Simulation summary

[rVV10] CoRhTe2Br2 (Pm): volume per atom = 25.1 Å3/atom
[MS0] CsRb2ScF6 (Fm-3m): volume per atom = 22.0 Å3/atom
[rev-vdW-DF2] In3GaAl2Te6 (Cm): volume per atom = 33.3 Å3/atom
[r2SCAN meta-GGA] CaLa2Ag3Au3 (P-62m): volume per atom = 24.1 Å3/atom
[r2SCAN meta-GGA] TaWCr2 (Fm-3m): volume per atom = 14.1 Å3/atom
[HSE06 hybrid DFT] Mg5ZnS5Se (R3): volume per atom = 22.7 Å3/atom
[DFT (PBEsol)] MgVRu2 (P4/mmm): volume per atom = 13.9 Å3/atom
[MACE-MPA-0 (machine-learned potential)] MgCu2Se2 (R-3m): volume per atom = 18.4 Å3/atom
[r2SCAN+D3(BJ)] Ru3RhPt2 (P3m1): volume per atom = 14.0 Å3/atom
[r2SCAN meta-GGA] Cd3Hg2Te5 (Imm2): volume per atom = 35.4 Å3/atom
[DFT (PBEsol)] Hf2TiRu6Fe3C3 (C2/m): volume per atom = 12.2 Å3/atom
[DFT (PBEsol)] Hf3Ru2Ni (P4/mmm): volume per atom = 16.2 Å3/atom
[PET-OMat-S (machine-learned potential)] Ta3Os (P4/mmm): volume per atom = 17.2 Å3/atom
[MACE-MPA-0 (machine-learned potential)] YSc4Ni5 (P4/mmm): volume per atom = 16.7 Å3/atom
[DFT (PBEsol)] MoIr2Co (I4/mmm): volume per atom = 13.4 Å3/atom
[DFT (PBEsol)] SrCuBi (P-6m2): volume per atom = 27.2 Å3/atom
[r2SCAN meta-GGA] Ba2Pd6CuP (R-3m): volume per atom = 20.6 Å3/atom
[DFT (PBEsol)] TaMoN2 (P-6m2): volume per atom = 10.2 Å3/atom
[r2SCAN meta-GGA] TiWCu (P4/nmm): volume per atom = 14.6 Å3/atom
[HSE06+D3] LaH2Cl (C2/m): volume per atom = 17.4 Å3/atom
[DFT (PBEsol)] BaBF5 (Pmn2_1): volume per atom = 13.5 Å3/atom
[HSE06 hybrid DFT] CsK2InBr4 (I4/mmm): volume per atom = 40.8 Å3/atom
[DFT (PBEsol)] Mg2Cd2Te3S (Cm): volume per atom = 30.9 Å3/atom
[PET-OMat-S (machine-learned potential)] CoPd2 (C2/m): volume per atom = 14.0 Å3/atom